First-principles data

KTe$_{3}$O$_{6}$F (space group R-3) was studied in r²SCAN, where its bulk modulus B$_{0}$ equals 34 GPa. Within r²SCAN+rVV10, In$_{2}$VTe$_{4}$ (space group P-3m1) is found to have a crystal density of 5.69 g cm⁻³, a ΔE vs. competing phases of -5 meV per atom and a cohesive energy per atom of 3.38 eV per atom. Na$_{4}$TeO$_{5}$ (space group P-1) was studied in r²SCAN, where its enthalpy of formation equals -1.70 eV per atom. Within r²SCAN, MnFe$_{2}$Co$_{3}$ (space group P-3m1) is found to have a calculated energy band gap of 0.00 eV. Sr$_{4}$BiAsO (space group I4mm) was studied in the RPA on the volume (on r²SCAN's orbitals), where its RPA equilibrium volume equals 29.28 A^3/atom. H5As3O10 (space group P-1) was studied in HSE06, where its calculated direct band gap equals 5.57 eV. Within the RPA on formation and cohesion (on r²SCAN's orbitals), LaB3O6 (space group C2/c) is found to have an ACFDT-RPA formation energy of -2.99 eV per atom. Within r²SCAN, ThSn (space group Fm-3m) is found to have an enthalpy of formation of -0.63 eV per atom. ZnInAlO$_{4}$ (space group Cmcm) was studied in r²SCAN, where its V/N equals 11.5 A^3/atom. Rb$_{2}$LiVS$_{4}$ (space group Fddd) was studied in an optimally tuned hybrid (PBE-based, with a spin-orbit correction), where its calculated E$_{g}$,dir − E$_{g}$,fund (OT hybrid functional) equals 0.00 eV. Within the calculation of magnetocrystalline anisotropy (cubic symmetry alone, to second order), MnNi$_{6}$As (space group Fm-3m) is found to have a MAE per unit volume K in r2SCAN with self-consistent spin-orbit coupling of 0.00 MJ/m³, a self-consistent r2SCAN magnetic anisotropy energy per magnetic atom of 0.000 meV, an anisotropy field μ0H_A (self-consistent r2SCAN) of 0.0 T, a theoretical limit of the maximum energy product (self-consistent r2SCAN) of 0 kJ/m³ and a hardness parameter κ from self-consistent r2SCAN calculations of 0.00. Within a learned potential, quasi-harmonic to first order, on a structure that the potential relaxed and DFT didn't, ThCr2Si2-type ScCo$_{2}$Si$_{2}$ is found to have a mean linear thermal expansivity at 300 K calculated with a machine-learned force field (MLFF) of 8.1 ppm/K, a mean α$_{L}$ (ML potential, 300–1000 K) of 9.1 ppm/K, an average Grüneisen parameter at 300 K from a machine-learning potential of 1.48, a thermal pressure coefficient αK_T at 300 K (MLIP) of 3.85 MPa/K, an a-axis CTE at 300 K (MLIP) of 9.0 ppm/K and an α$_{b}$ (300 K, MLIP) of 9.0 ppm/K. Within r²SCAN, BaGa(BO$_{3}$)F$_{2}$ (space group P6$_{3}$/m) is found to have an enthalpy of formation of -3.06 eV per atom. Nb$_{2}$CS MAX phase (space group P6$_{3}$/mmc) was studied in the RPA on formation and cohesion (on r²SCAN's orbitals), where its RPA atomization energy per atom equals 6.89 eV per atom and its ACFDT-RPA formation energy equals -0.95 eV per atom. beta-NaFeO2-type zinc germanium nitride was studied in r²SCAN, where its crystal density equals 6.07 g cm⁻³, its ΔE vs. competing phases equals -229 meV per atom and its cohesive energy per atom equals 4.07 eV per atom. Tl$_{2}$CuAsO$_{4}$ (space group P2$_{1}$) was studied in r²SCAN+U, where its crystal density equals 7.37 g cm⁻³ and its ΔE vs. competing phases equals 22 meV per atom.